Simulation summary

## a 2-atom Al cluster on monolayer 1T-SnS2, lowest form found, unreacted with the surface
rev-vdW-DF2 results
remark: the same calculation in r2SCAN+rVV10 missed its lab check; the intact adatom is only metastable; rests on an intact structure that is metastable against reacting with the surface
binding energy per atom against isolated adatoms (positive if bound): -0.01 eV
energy to detach one atom as an isolated adatom: -0.02 eV

## Fe_3 cluster on the clean RuO2(110) surface, lowest-energy structure found, unreacted with the surface
r²SCAN+rVV10 results
remark: this method missed its lab check; rests on an intact structure that is metastable against reacting with the surface; the slab's magnetism may be an artefact
binding energy per atom against isolated adatoms (positive if bound): 0.18 eV
energy to detach one atom as an isolated adatom: 0.42 eV
energy per atom relative to the bulk metal: 0.55 eV
binding energy per atom against free atoms (positive if bound): 4.34 eV

## Pt(111)-supported In4 cluster, lowest-energy structure found, unreacted with the surface
GGA-PBEsol results
remark: the same calculation in r2SCAN+rVV10 missed its lab check
binding energy per atom against isolated adatoms (positive if bound): -0.10 eV
energy to detach one atom as an isolated adatom: -0.18 eV
binding energy per atom against free atoms (positive if bound): 3.95 eV
energy to split into adsorbed clusters of 2 and 2 atoms: -0.20 eV

## Cu_6 cluster on the clean IrO2(110) surface, lowest-energy structure found, unreacted with the surface
r²SCAN+rVV10 results
remark: this method missed its lab check; may include a change of the surface itself; the thin slab distorts
binding energy per atom against isolated adatoms (positive if bound): 0.50 eV
energy to detach one atom as an isolated adatom: 0.50 eV

## Bi_4 cluster on the clean GaAs(110) surface, lowest-energy structure found, unreacted with the surface
GGA-PBEsol results
remark: the same calculation in r2SCAN+rVV10 missed its lab check
binding energy per atom against isolated adatoms (positive if bound): 0.77 eV
energy to detach one atom as an isolated adatom: 1.69 eV
binding energy per atom against free atoms (positive if bound): 2.90 eV
energy to split into adsorbed clusters of 2 and 2 atoms: 1.77 eV

## 3-atom Zn cluster on a free-standing MoS2 monolayer with 1/16 of the top-layer S atoms removed, lowest-energy structure found, unreacted with the surface
GGA-PBEsol results
remark: the same calculation in r2SCAN+rVV10 missed its lab check; each separated part has a vacancy of its own
binding energy per atom against isolated adatoms (positive if bound): -0.06 eV
energy to detach one atom as an isolated adatom: -0.18 eV

## a 2-atom Al cluster on bare GaN(10-10), lowest form found, unreacted with the surface
HSE06+D3(BJ)//r²SCAN+rVV10 results
remark: the same calculation in r2SCAN+rVV10 missed its lab check; the intact adatom is only metastable
binding energy per atom against isolated adatoms (positive if bound): 0.33 eV
energy to detach one atom as an isolated adatom: 0.66 eV

## a 3-atom Mg cluster on α-cristobalite SiO2(101) with 2.4 OSiMe3 and 2.4 OH per nm², lowest form found, unreacted with the surface
rev-vdW-DF2 results
remark: the same calculation in r2SCAN+rVV10 missed its lab check; an atom lies within the surface; may include a change of the surface itself; includes the cost of raising sunken adatoms to the surface
binding energy per atom against isolated adatoms (positive if bound): 0.12 eV
energy to detach one atom as an isolated adatom: 0.32 eV